DFT results

Crystal; System; Theory; Remark; Result
gas-phase reaction AsMe2(CF3) → AsMe2 + CF3; -; a collision-limit estimate on ωB97M(2)//PBE0-D3(BJ); not checked against measurements; "maximum possible log10 k∞ at 200 °C, k∞ in s⁻¹ -12.6; maximum possible log10 k∞ at 300 °C, k∞ in s⁻¹ -7.1; maximum possible log10 k∞ at 400 °C, k∞ in s⁻¹ -3.3"
the gas-phase ion-pair formation e⁻ + RhF2(OH) → RhF(OH)⁺ + F⁻ + e⁻; -; ωB97M-V//ωB97X-D3(BJ); not checked against measurements; thermodynamic energy threshold E_thr at 0 K 9.42 eV
monoclinic ZrO2; Cl_O-v_O pair, charge -2, spin 1/2, on the O site with 4 Zr at a mean 2.21 Å and the O site with 3 Zr at a mean 2.09 Å, about C1 symmetry, nucleus: Zr with 6 O at 2.06 to 2.26 Å, 3.47 Å from the atom with the most spin; PBEsol on HSE06 geometries; "hardly checked against measurements for such a metal; the orbital term is left out, and may be large; the isotropic part lacks core polarization"; anisotropic component (A∥ − A_iso)/2 of the ⁹¹Zr hyperfine tensor -3.10 MHz
monoclinic P21/c HfO2; epitaxially strained to the (001) plane of the polar phase at +3% biaxial strain, in its own lowest-energy orientation; r²SCAN+rVV10; -; "mean Hf charge state from Bader partitioning, positive for electron loss 2.73 e; mean O charge state from Bader partitioning, positive for electron loss -1.36 e"